Simulation summary

SrZnSn (P63/mmc)
functional: DFT-PBEsol
energy of formation: -0.54 eV per atom

caesium hafnium chloride (Cs2HfCl6) (Fm-3m, No. 225)
functional: DFT-r2SCAN
lowest optical phonon at the zone centre (negative if imaginary): 48.76 cm⁻¹

MgSe (P42/mnm), +0.8% biaxial strain in the (100) plane
functional: DFT-r2SCAN
remark: without LO-TO splitting
top optical phonon: 314 cm⁻¹

Ti2BN (Cmcm, No. 63)
functional: BLYP
density of states within about 0.2 eV of the Fermi level: 0.376 states/eV per atom